Computed values

HfTi2Nb3C5N [Cm]; DFT (PBEsol); density of states within about 0.4 eV of the Fermi energy: 0.295 states/eV per atom
Fe2PtNi9 [Cmmm]; SevenNet-0 (machine-learned potential); formation energy from the elements: -0.02 eV per atom